cubic TiInAg₃Te₄ (P4̄3m) by r2SCAN+rVV10 shifted to the HSE06 gap -> long-wavelength limit of the optical refractive index n_∞ 3.06, high-frequency dielectric constant 9.37, refractive index n (λ = 589 nm) 4.35, direct-transition absorption onset at α = 1 × 10⁴ cm⁻¹ 1.90 eV, theoretical E_onset − E_g 0.05 eV, direct-transition absorption onset at α = 10 × 10⁴ cm⁻¹ 2.00 eV
monoclinic Hf₂LiK₃S₆ (C2/m) by DFT (r2SCAN) -> n(K 3p) per atom summed over filled states 6.0, occupied K 3p band center relative to the valence band maximum -13.18 eV, n(Hf 5d) per atom summed over filled states 2.5, n(S 3p) per atom summed over filled states 4.9, occupied S 3p band center relative to the valence band maximum -1.79 eV
hexagonal CdPdSm (P6̄2m) by DFT (r2SCAN) (remark: metallic, and in good metals electrons carry most of the heat) -> K/G 3.45, v_l 3.61 km s⁻¹, sound velocity v_T (shear mode) 1.65 km s⁻¹, average speed of sound 1.86 km s⁻¹, Debye temperature θ_D 197 K, minimal lattice thermal conductivity (k_min) 0.49 W/(m K)
rhombohedral Zn₃Au₂Cu₂ (R3̄m) by DFT (r2SCAN) -> ρλ along the worst axis 9.29 ×10⁻¹⁶ Ω m²